DFT results

r²SCAN+rVV10 gives La4Se3 (R-3m) an absorption of a small sphere in water (400 to 700 nm) of 33 μm²/μm³ and an absorption of a small sphere in water (700 to 1350 nm) of 12 μm²/μm³. r²SCAN+rVV10 shifted to the HSE06 gap gives NpI$_3$ (Cmcm) a refractive index at 589 nm (along a) of 2.53, a refractive index at 589 nm (along b) of 2.29 and a refractive index at 589 nm (along c) of 2.41. r2SCAN predicts that MoEuSr$_2$O$_6$ (P2$_1$/c) has a quadrupole coupling size (Mo) of 1.12 MHz and a highest NQR line (Mo) of 0.312 MHz. r2SCAN predicts that CuY$_4$PSe$_2$ (P2/m) has a volume of 23.5 Å³/atom. r2SCAN gives PtBi$_2$AgO$_6$ (R3) a states at Fermi level with spin-orbit coupling of 0.47 per eV per atom. r2SCAN predicts that In$_2$Zn$_2$Y$_3$ (C2/m) has a width of hyperbolic range of 0.00 eV and a mean interband ε2 from 800 to 2500 nm of 39. r²SCAN+rVV10 predicts that LuGdSb$_2$ (R-3m) has an energy of formation of -1.28 eV/atom. r²SCAN+U predicts that NiHg$_2$PoO$_6$ (R-3) has a sizes of spin moments (with spin-orbit coupling, Ni) of 1.66 μB. r2SCAN predicts that β″-Al$_3$Mg has a states at the Fermi level per eV per atom of its element (Al 3p) of 0.29. r2SCAN gives SnPdHf$_6$ (Pm-3) a net spin moment (with spin-orbit coupling) of 0.65 μB per formula unit. r²SCAN+rVV10 predicts that CaB$_2$O(OH)$_6$·2H$_2$O (P-1) has an electron mass within layers of 0.56 m_e, an electron density of states mass of 0.56 m_e, an effective density of conduction states at 300 K of 1e+19 per cm³, a distance to the next conduction band of 1.90 eV, a hole mass of 16 m_e and a hole mass within layers of 13 m_e. r2SCAN predicts that Zn$_3$AuPdNiZr$_3$ (P-6) has an interband ε2 (3 eV) of 14 and an interband ε2 (5 eV) of 8.4.